## monoclinic HfO2, Pb substituting for Hf (Pb_Hf), charge +1, spin 1/2, about C1 symmetry, nucleus: O with 3 Hf at 2.04 to 2.16 Å, 2.72 Å from the atom with the most spin
hybrid DFT (HSE06) results
PAW-sphere p spin population of the atom: 0.066 electrons

## alpha-Al2O3, C–vacancy defect pair (C_Al–V_Al), charge 0, spin 1, about C1 symmetry, nucleus: O with 4 Al at 1.86 to 2.04 Å, 9.98 Å from the atom with the most spin
hybrid DFT (HSE06) results
remark: the ground state is unsure
PAW-sphere p spin population of the atom: 0.111 electrons